Calculated properties

BaCa2Au2 (I4/mmm, No. 139), Au-site Cu (CuAu), 1/10 substitution by DFT (r2SCAN) -> a 4.837 Å, unit-cell edge length c 13.28 Å, average distance from the impurity site to the 5 nearest atoms 3.027 Å, relative change in mean atomic volume -0.360 %
HfO2 (hafnium(IV) oxide), thin film exposing the (110) face, ca. 11 Å thick by DFT-PBEsol -> a 5.041 Å, unit cell dimension b 7.246 Å, ⟨d_NN⟩ 2.037 Å, thickness between the outermost atoms 9.368 Å
LaZrNi4Ga2 (P-6m2) by DFT (r2SCAN) -> a 4.123 Å, unit-cell edge length c 8.779 Å
Sc2Mn2CSi2 (I4/mmm, No. 139) by DFT (r2SCAN) -> a 3.962 Å, unit-cell edge length c 13.72 Å, theoretical density 4.131 g/cm3, ⟨d_NN⟩ 2.259 Å, min. internuclear distance 1.981 Å
MgGa2Se2Te2 (P1, No. 1) by DFT (r2SCAN) -> a 5.967 Å, unit cell dimension b 6.035 Å, unit-cell edge length c 6.981 Å
bixbyite diindium trioxide (Ia-3, No. 206), In-site Cr (CrIn) (site 1 of 2), 1/16 substitution by DFT (r2SCAN) -> a 10.10 Å, average distance from the impurity site to the 6 nearest atoms 2.035 Å, relative change in mean atomic volume -1.624 %
benitoite-type BaSi4O9 by hybrid DFT (HSE06) -> a 6.509 Å, unit-cell edge length c 9.376 Å
Ti3Sn6S6P2Se10 (Cm, No. 8), dopants on mutually distant sites by rVV10 -> a 13.64 Å, unit cell dimension b 11.30 Å, unit-cell edge length c 8.854 Å, shortest P–P distance 5.710 Å
Ba3Ga3Si2NbO14 (P321, No. 150), O-site H (HO) (site 1 of 3), 7.14% H doping by DFT (r2SCAN) -> a 8.556 Å, unit-cell edge length c 5.259 Å, mean dopant–nearest-neighbour distance 1.519 Å, relative change in mean atomic volume 1.587 %
PdBi2MnO6 (R3, No. 146), Mn-site Fe (FeMn), 1/4 substitution by DFT (r2SCAN) (remark: not the ground state) -> a 5.650 Å, unit-cell edge length c 13.78 Å, average distance from the impurity site to the 6 nearest atoms 2.006 Å, relative change in mean atomic volume 0.308 %
hexagonal PtSn, Sn-site Hf (HfSn), 1/16 substitution by DFT (r2SCAN) -> a 4.142 Å, unit-cell edge length c 5.470 Å, average distance from the impurity site to the 6 nearest atoms 2.742 Å, relative change in mean atomic volume 0.111 %
Zr3Ni2Si4 (C2/m) by DFT (r2SCAN) -> a 9.682 Å, unit cell dimension b 3.920 Å, unit-cell edge length c 7.672 Å
TiIrCo2 (P4/mmm) by DFT (r2SCAN) -> a 3.658 Å, unit-cell edge length c 3.661 Å
Mn2Fe2Co3Ni9 (Pmm2), Au substituting for Ni (site 7 of 9), 5.56% Au by DFT (r2SCAN) -> a 3.572 Å, unit cell dimension b 3.573 Å, unit-cell edge length c 14.23 Å, average distance from the impurity site to the 12 nearest atoms 2.576 Å, relative change in mean atomic volume 2.530 %
Ta11Ru (Immm, No. 71) by DFT (r2SCAN) -> a 4.632 Å, unit cell dimension b 6.585 Å, unit-cell edge length c 13.83 Å, theoretical density 16.47 g/cm3, ⟨d_NN⟩ 2.806 Å, min. internuclear distance 2.780 Å
KZnSb (P-6m2, No. 187) by DFT (r2SCAN) -> a 4.510 Å, unit-cell edge length c 5.367 Å
Sc5PtPd2 (Fmmm, No. 69) by DFT (r2SCAN) -> a 9.592 Å, unit cell dimension b 9.592 Å, unit-cell edge length c 13.91 Å
SrMnP (P4/nmm, No. 129) by DFT (r2SCAN) -> a 3.777 Å, unit-cell edge length c 9.484 Å
CaCu2Si (P63/mmc), Zn substituting for Cu, 1 in 16 by DFT (r2SCAN) -> a 4.071 Å, unit-cell edge length c 9.924 Å, average distance from the impurity site to the 6 nearest atoms 2.535 Å, relative change in mean atomic volume 0.445 %
Zn2SiF8 (C2/m), O substituting for F (2-fold site), 1 in 24 by DFT-PBEsol -> a 8.722 Å, unit cell dimension b 6.520 Å, unit-cell edge length c 4.250 Å, mean dopant–nearest-neighbour distance 1.746 Å, relative change in mean atomic volume 0.549 %
Ag7Cu2 (R-3, No. 148) by DFT (r2SCAN) -> a 4.939 Å, unit-cell edge length c 20.57 Å
Zr5Sb4 (P6_3/mcm, No. 193), Zr-site Hf (HfZr) (7-fold site), 5% Hf doping by DFT (r2SCAN) -> a 8.816 Å, unit-cell edge length c 5.949 Å, average distance from the impurity site to the 7 nearest atoms 3.002 Å, relative change in mean atomic volume -0.214 %
YInI6 (C2, No. 5) by HSE06+D3 -> a 7.468 Å, unit cell dimension b 12.94 Å, unit-cell edge length c 7.576 Å, theoretical density 4.618 g/cm3, ⟨d_NN⟩ 2.942 Å, lattice angle β of the conventional cell 108.6 degrees
In2S2Se (R-3m, No. 166) by HSE06+D3 -> a 3.847 Å, unit-cell edge length c 27.61 Å, theoretical density 5.249 g/cm3, ⟨d_NN⟩ 2.594 Å, mean interlayer d-spacing 9.201 Å
AgBi3O4Br2 (Amm2, No. 38) by DFT (r2SCAN) -> a 5.549 Å, unit cell dimension b 5.565 Å, unit-cell edge length c 12.65 Å
GeS2 (germanium disulphide) (P4_2/nmc, No. 137), Ge-site Cu (CuGe), 1/8 substitution by r²SCAN+D3(BJ) -> a 3.444 Å, unit-cell edge length c 10.98 Å, average distance from the impurity site to the 4 nearest atoms 2.214 Å, relative change in mean atomic volume -1.540 %
Mg2ScBiO6 (R3), Y substituting for Sc, 1 in 7 by DFT (r2SCAN) -> a 5.311 Å, unit-cell edge length c 14.27 Å, average distance from the impurity site to the 6 nearest atoms 2.244 Å, relative change in mean atomic volume 0.858 %
Hf6C5O (C2/m, No. 12) by DFT (r2SCAN) -> a 5.671 Å, unit cell dimension b 9.815 Å, unit-cell edge length c 5.667 Å
Cd2SnO4 (Pbam), P substituting for Sn, 1 in 4 by DFT (r2SCAN) -> a 5.570 Å, unit cell dimension b 9.884 Å, unit-cell edge length c 3.141 Å, average distance from the impurity site to the 6 nearest atoms 1.778 Å, relative change in mean atomic volume -2.642 %
Al2GeSe (I-42d, No. 122) by DFT (r2SCAN) -> a 5.718 Å, unit-cell edge length c 11.57 Å
Ta4AlC3 (P6_3/mmc, No. 194), Al-site Cu (CuAl), 16.7% Cu doping by DFT (r2SCAN) -> a 3.121 Å, unit-cell edge length c 24.14 Å, average distance from the impurity site to the 12 nearest atoms 2.982 Å, relative change in mean atomic volume -0.385 %
Ti3Nb3Ge4 (Amm2, No. 38) by DFT (r2SCAN) -> a 3.515 Å, unit cell dimension b 9.604 Å, unit-cell edge length c 9.659 Å